Computed values

With r²SCAN on HSE06 geometries, we obtain for a C–La defect pair (CO–LaHf) in ordered Hf0.5Zr0.5O2 in Pc (polar orthorhombic phase, Hf and Zr in alternate (001) planes, charge 0, spin 1/2, on the O site with 2 Hf and 2 Zr at a mean 2.19 Å, about C1 symmetry, nucleus: Zr with 7 O at 2.00 to 2.58 Å and 1 C at 2.15 Å, 2.15 Å from the atom with the most spin) (remark: this charge is never the stable one; the isotropic part is numerically unsure by about 3 MHz; the isotropic part lacks core polarization; in a test radical the isotropic part was over 25% off the all-electron value) a ⁹¹Zr isotropic hyperfine coupling constant of 10.1 MHz. Calculations on a surface Hf atom (bonded to 6 O, and to O of the adsorbate; 1.0 Å below the adsorbate-free surface's top heavy atom) beside reacted Si(OEt)4 (split into C6H15O3Si (on Hf and O) and C2H5O (on Hf)) on clean monoclinic HfO2(001) slab (θ = 0.95 nm⁻²) with r²SCAN ΔSCF on r²SCAN+rVV10 geometries (remark: its lab check passed, but had no case like this; the surface is metastable, as it has a lower form; other products may be lower; less sure for a transition metal in a compound) yield an EB(Hf 4f7/2) − EB(substrate Hf 4f7/2) of -0.16 eV, a Hf 4f7/2 core-level shift excluding final-state screening, relative to the same line of the substrate of -0.27 eV and a screening component of the substrate-referenced hafnium 4f7/2 binding-energy shift of 0.11 eV. With RPBE//r²SCAN+rVV10, we obtain for the reaction O-Ti(NMe2)3* + O3 → O-Ti(NMe2)2(NMeCH2-OOOH)* (oxidant's insertion; following O-H* + Ti(NMe2)4 → O-Ti(NMe2)3* + HNMe2; the grafted Ti is bonded to one O of the surface) on hydroxylated anatase TiO2(001), with 4.7 terminal OH per nm² (1.28 nm² cell) (remark: not checked against measurements; one determinant describes ozone poorly; the starting surface has a lower form) an energy of the transition state above the separated reactants of 0.13 eV and a reverse activation energy of 1.27 eV. With r²SCAN+rVV10, we obtain for one Pb atom on a substrate-free 1T-PtSe2 single layer with an isolated Se vacancy in the upper atomic plane of Se (remark: this method missed its lab check; may not be converged) an E_bind at the most favourable binding site, free-atom reference, positive when bound of 3.90 eV, a transition-state energy relative to the isolated atom, for passage through the sheet of -0.96 eV, a lowest-energy-site energy with respect to bulk lead of -0.79 eV, an energy of the penetration transition state referenced to bulk Pb of 2.15 eV, an energy relative to an adatom on the pristine sheet at its deepest site of -2.36 eV and an energy relative to an adatom on the pristine sheet at the transition state for passing through of 0.58 eV. Calculations on polar orthorhombic (Pca21) HfO2 with Gd on 12.5% of the cation sites and compensating vacancies on 3.12% of the O sites ((001) film at -2% biaxial strain, one quasi-random Hf28Gd4O62 cell, lowest unconstrained path found for polarization reversal in 32 formula units) with r²SCAN+rVV10 (remark: not checked against measurements; the saddle is unconfirmed) yield a polarisation switching barrier of 42.7 meV per formula unit. With r²SCAN+rVV10, we obtain for a free-standing GeO2(101) thin film (rutile, P42/mnm, 6 cation layers) (2×1 supercell, on each face 1 × (3 O → 2 N) per 46 Å²) (remark: not checked against measurements) an average bond distance in metal layer 1 counting inward from the surface (mean of top and bottom) of 1.826 Å, an average bond distance in metal layer 2 counting inward from the surface (mean of top and bottom) of 1.887 Å and an average bond distance in metal layer 3 counting inward from the surface (mean of top and bottom) of 1.888 Å. With r²SCAN+rVV10, we obtain for the N monomer on monolayer MoTe2 (remark: not checked against measurements; the adatom is metastable, as it's lower once it enters or rearranges the surface) an adatom adsorption energy, E_ads = E(slab+atom) − E(slab) − E(atom) of -2.783 eV. With r2SCAN meta-GGA, we obtain for an O atom (bonded to 1 In and 2 Ga; 2.51 Å from the defect) at interstitial H (charge -1; as H on metal; nearest metals Ga at 1.8 Å, In at 2.1 Å, In at 2.4 Å, In at 3.3 Å and Ga at 3.5 Å) in amorphous ternary oxide containing indium and gallium in a mole ratio of 1 to 2 (remark: not checked against measurements; a learned potential made the glass; usually not the lowest form at this charge; includes a lasting rearrangement of the glass; without the cell's charged background, about 0.2 eV higher per unit of positive charge; with the core hole its sign may differ) an initial-state contribution to the O 1s binding energy shift from the average over O atoms in the defect-free film of -0.37 eV and a defect-induced initial-state shift in the O 1s binding energy of the same atom of -0.22 eV.